1. ordered In0.75Al0.25P0.25As0.75 (Pmm2), Hg-on-Al substitution (Hg_Al), 1 out of 4: DFT (PBEsol) calculated gap between filled and empty levels 0.000 eV